Simulation summary

amorphous In-Ga-Zn oxide (In:Ga:Zn = 4:2:3), Zn atom (bonded to 4 O at 1.86 to 2.02 Å), defect-free, quenched sample 2 by HSE06 on r2SCAN geometries (remark: such values missed their lab check; a learned potential made the glass) => ⁶⁷Zn quadrupole coupling C_Q (eQV_zz/h) -28.7 MHz
SnO2 (P42/mnm) at a substitutional Ti doping level of 8.6×10²⁰/cm³ (3.12% of Sn positions), periodically doped with neutral impurities, r2SCAN cell parameters from before doping, excluding SOC by r2SCAN (remark: not checked against measurements) => host-band free-carrier count per dopant 0.00
O vacancy in the vicinity of the a-InGa3Zn2O8/a-HfO2 interface, layer: amorphous HfO2, distance from interface 2: 2.0 Å, bonded atoms: 3 Hf, Fermi level: VBM of a-InGa3Zn2O8, reference: O2 molecules by HSE06 (remark: one site in one model; not converged with the cell's size; a lower structure may be missing; not checked against measurements) => E^f (q = +2) -1.49 eV
amorphous InGaZnO_x (In/Ga/Zn molar ratio 1/1/2), Ga atom (neighbours O at 1.83, 1.84 and 1.92 Å; H at 1.60 Å; nearest metal Ga at 2.97 Å; 1.6 Å from the defect) at an O vacancy holding one H (charge +1; as H on metal; the missing O was bonded to 1 In, 1 Ga and 1 Zn; nearest metals Ga at 1.6 Å, In at 2.1 Å, Zn at 2.4 Å, Zn at 3.2 Å and Zn at 3.3 Å) by r2SCAN ΔSCF (remark: not checked against measurements; a learned potential made the glass; without the cell's charged background, about 0.2 eV higher per unit of positive charge) => Ga 2p XPS binding energy shift vs. the mean over Ga atoms in the defect-free film 0.27 eV
Sc:ZrO2 in the antipolar Pbca phase, 6.25 cation% Sc, with compensating V_O on 1.56% of O sites, polar-phase (001) in-plane lattice, ε∥ = +3%, this phase in its lowest-energy epitaxial orientation, single quasirandom Zr30Sc2O63 supercell by r2SCAN+rVV10 (remark: not checked against measurements) => smallest pseudocubic lattice constant 4.912 Å, intermediate pseudo-cubic cell parameter 5.212 Å, longest edge of the pseudocubic cell 5.418 Å
clean Si(001)-(2×1), reaction SiH3Cl(g) → SiH2Cl* + H* (dissociative adsorption; SiH2Cl goes to the Ge atom and H to the Si atom) at the two atoms of one dimer (bare Si and bare Ge), slab model with a 2.36 nm² lateral cell by transition-state theory on r2SCAN+rVV10 (remark: this method missed its lab check on barriers) => log10 of the rate in s⁻¹ per unoccupied site for gas-phase reactant at 1 Torr crossing the barrier at 400 °C 3.1, log10 of the rate in s⁻¹ per unoccupied site for gas-phase reactant at 1 Torr crossing the barrier at 600 °C 2.8, log10 of the rate in s⁻¹ per unoccupied site for gas-phase reactant at 1 Torr crossing the barrier at 800 °C 2.7, log10 of the rate in s⁻¹ per unoccupied site for gas-phase reactant at 1 Torr crossing the barrier at 1000 °C 2.6, log k (base 10, s⁻¹) referenced to the adsorbed state, T = 400 °C 10.5, log k (base 10, s⁻¹) referenced to the adsorbed state, T = 600 °C 10.9
OH-terminated amorphous Al2O3 (7.2 OH nm⁻²), reaction O-H* + MoCl5 → O-MoCl4* + HCl at a full inhibitor layer of butylsilane (bound by SiH3(nBu) + H* → SiC4H11* + H2; 2.7 per nm²), supercell area 1.11 nm², p_gas = 10 Pa by transition-state theory on optB88-vdW//r2SCAN+rVV10 (remark: not checked against measurements; an unconfirmed saddle; one patch of a glass that a learned potential made; the separated products may be too high; the slab has a lower form; with estimated vibrations) => log10 of the net rate per site in s⁻¹ at 250 °C, for this reaction in the absence of competing ones -3.5, log10 of the net rate per site in s⁻¹ at 400 °C, for this reaction in the absence of competing ones -3.3, log10 of the net rate per site in s⁻¹ at 550 °C, for this reaction in the absence of competing ones -3.1
interstitial H in amorphous In-Zn oxide (In:Zn = 1:5), Fermi level at the conduction band minimum, against ½H2 by HSE06 (relaxed in HSE06) (remark: a learned potential made the glass; not checked against measurements) => sample-to-sample standard deviation of the lowest-energy-site formation energy, charge state +1 0.11 eV, between-sample standard deviation of the formation energy at the energetically most favorable site for charge -1, with the -1 state restricted to the hydride 0.32 eV
MeCHO adsorbed on amorphous SiO2 with 4.1 OH per nm², coverage 0.69 per nm², reacted: its O on 1 Si, 1 of its C on 1 O, inserted into a surface bond, and in the surface 1 Si-O bond opened by HSE06-D3//r2SCAN+rVV10 (remark: the same calculation in r2SCAN+rVV10 missed its lab check; one small patch, and a learned potential made the glass; the surface is metastable, as it has a lower form; other products may be lower) => reactive adsorption energy from the gas (negative if exothermic) -1.62 eV
initially clean RuAl(110) after adsorption of 1.0 S atoms per nm², removal of one surface atom as Ru(g), periodic surface cell, 1.00 nm² in area by r2SCAN+rVV10 (remark: not checked against measurements; an upper bound; r2SCAN+rVV10's magnetism here may be an artefact) => removal energy of the most easily removed site found, with surface species providing any ligands 7.72 eV
aqueous cleavage of the Si-O bond of Si(OPO(OH)2)(OSiH3)2-OSiH3 (a cluster model of SiO2) by H3PO4, 3 additional explicit water molecules, 1 M etchant, associative pathway, not the lowest path found by r2SCAN-D4/SMD//B3LYP-D4 (remark: this method missed its lab check) => maximum Gibbs energy rise from the reactants or any minimum to a later transition state at 25 °C 49.8 kJ mol⁻¹
the reaction Ni(iPr-amd)* → Ni* + iPr-amd* on Ni/Si-terminated NiSi(111), iPr-amd: N,N'-diisopropylacetamidinate by rev-vdW-DF2 (remark: this method missed its lab check; DFT didn't follow the whole path) => activation energy from the adsorbed reactant 1.21 eV
Al-doped rocksalt Ga0.75Sc0.25N with 8.33% of the cation sites substituted, fully relaxed, single Ga32Sc12Al4N48 SQS by r2SCAN+rVV10 => effective coordination number of nitrogen 5.9, mean bond length of nitrogen atoms 2.132 Å
amorphous Si3N4 surface with 4.3 NH2 nm⁻² and 4.3 NH nm⁻², reaction [C4H7O2]* + MoO2Cl2 → Cl* + [C4H7O2]MoO2Cl at a full inhibitor layer of butanoic acid (bound by nPrCOOH + NH2* → C4H7O2* + NH3; 4.3 per nm²), less one molecule per cell,, supercell area 1.16 nm², p_gas = 10 Pa by transition-state theory on ωB97M-V//r2SCAN+rVV10 (remark: not checked against measurements; an unconfirmed saddle; its edge-sharing tetrahedra may be unusually reactive; one patch of a glass that a learned potential made; the slab has a lower form; with estimated vibrations) => log10 of the first-order rate constant for reaction of the adsorbed species, in s⁻¹, at 400 °C 0.3
(2×1)-reconstructed Si(100) carrying one H on every dimer atom, etch step (*Si)2(*SiH)SiH + HF(g) + H2O(g) → (*Si)2SiHF + *SiH2 + H2O(g) (HF breaking the Si-Si dimer bond, with H2O as the proton's relay), periodic surface cell, 1.18 nm² in area by r2SCAN+rVV10 => r(Si-F) at the TS, bond formed 1.69 Å, r(O-H) at the TS, bond formed 1.02 Å, r(Si-H) at the TS, bond formed 2.15 Å, F-H separation at the saddle point (bond broken in the reaction) 1.48 Å, O-H separation at the saddle point (bond broken in the reaction) 1.04 Å, Si-Si distance at the transition state, a bond that the reaction breaks 3.37 Å
monoclinic HfO2 in P21/c, Mo on Hf's site, net spin 2 μB at charge 0 and 3 μB at charge -1 by HISS (remark: the host also self-traps holes; from an extrapolated curve; such barriers missed their lab check, and real ones can be far lower) => classical h⁺ capture barrier (CCD curve crossing, q_initial = -1) 2.26 eV
elementary step CH3OH* → CH3* + OH* on RhAl(110) with mixed Al/Rh termination by harmonic transition-state theory on RPBE//rev-vdW-DF2 => log10 kf(200 °C) in s⁻¹ -2.5, log10 kf(300 °C) in s⁻¹ 0.3, log10 kf(400 °C) in s⁻¹ 2.3, 300 °C reverse rate constant per site at unit coverages, log10(k/s⁻¹) -2.6, log10 of the fraction of gas-phase collisions with the surface that lead to reaction at 300 °C -14.6
fcc Ir(110) roughened by a half-monolayer strip of its own atoms between two straight steps, step-to-step spacing L ≈ 15.4 Å, 84 Å² periodic surface cell by PBEsol + Boltzmann transport (remark: the same calculation in r2SCAN missed its lab check) => non-specularity 1 − p of electron scattering (0 if specular) 0.678, direction-averaged (ρ − ρ_bulk)·d per surface of a thick film 4.71 μΩ cm nm, size-effect resistivity increase × thickness for one surface (thick film, J ∥ [1-10], J ∥ steps) 3.16 μΩ cm nm, (ρ − ρ_bulk)·t per surface of a thick film (current along [001], ⊥ steps) 6.24 μΩ cm nm
Ge–Si bond oxidation by H2O2 in aqueous solution for the Ge(OSiH3)2(SiH3)-SiH3 cluster model of SiGe beneath its native oxide, 3 additional explicit water molecules, 1 M etchant, stepwise oxidation by PBE0-D3(BJ)/SMD//B3LYP-D4 (remark: this method missed its lab check) => Gibbs free energy of association of the separated reactants into the reactant complex at 25 °C 22.2 kJ mol⁻¹, Gibbs energy of the first transition state relative to the separated reactants (Si-O forms, Ge-Si breaks and H transfer, 25 °C) 90.2 kJ/mol, relative Gibbs free energy of the intermediate at 25 °C (bond broken and not replaced, separated reactants = 0) 61.1 kJ mol⁻¹, Gibbs energy of the second transition state relative to the separated reactants (Ge-O forms, O-O breaks and 2 H transfers, 25 °C) 88.1 kJ/mol, product-complex free energy at 25 °C, referenced to the free reactants -410.1 kJ mol⁻¹
CHCNH2 adsorbed on the Co(0001) surface by RPBE//rev-vdW-DF2 (remark: the same calculation in rev-vdW-DF2 missed its lab check on binding energies) => ΔG of adsorption at 200 °C and a pressure of 10 Pa, harmonic adsorbate model -0.79 eV, ΔG of adsorption at 300 °C and a pressure of 10 Pa, harmonic adsorbate model -0.52 eV, ΔG of adsorption at 400 °C and a pressure of 10 Pa, harmonic adsorbate model -0.25 eV
N_O in a-InGaZnO4, charge -1, as a nitride ion, with N bonded to In at 2.06 Å, In at 2.08 Å, In at 2.13 Å, In at 2.37 Å by r2SCAN (remark: a learned potential made the glass) => harmonic wavenumber of the highest localised defect vibration (host immobilised) 663 cm^-1, Bader charge on that N atom -1.50 e
niobium nitride (Nb4N3) in I4/mmm, migration of the Cu interstitial by optB86b-vdW on r2SCAN geometries (remark: not checked against measurements; a lower path may be missing) => barrier to migration parallel to the (001) plane 3.76 eV, upper limit on the migration energy for diffusion in all three dimensions 5.37 eV, highest saddle-point energy along the Cu diffusion path relative to bulk Cu 6.48 eV
clean Si(001)-2×1, with one Sb atom just under the site, reaction AsH3(g) → AsH2* + H* (dissociative adsorption) at the two atoms of one dimer (bare Si and bare Si), 2.36 nm² cell by transition-state theory on HSE06-D3(BJ)//r2SCAN+rVV10 (remark: r2SCAN+rVV10 missed its lab check on barriers; its electronic state is in doubt) => log10 of the rate in s⁻¹ per unoccupied site for gas-phase reactant at 1 Torr crossing the barrier at 600 °C 4.5, log10 of the rate in s⁻¹ per unoccupied site for gas-phase reactant at 1 Torr crossing the barrier at 800 °C 4.2, log10 of the rate in s⁻¹ per unoccupied site for gas-phase reactant at 1 Torr crossing the barrier at 1000 °C 4.0, log k (base 10, s⁻¹) referenced to the adsorbed state, T = 400 °C 7.3, log k (base 10, s⁻¹) referenced to the adsorbed state, T = 600 °C 8.6, log k (base 10, s⁻¹) referenced to the adsorbed state, T = 800 °C 9.4
Cu(111)/LiAl(110) (fcc/B32) heterointerface, stacking from bottom to top, 10:2 coincidence cell, strain ≤ 1.2%, close-packed rows rotated by 6° from one crystal to the next by r2SCAN (remark: this method missed its lab check; an idealized interface) => work of adhesion between the lower Cu and the upper LiAl 2.31 J/m2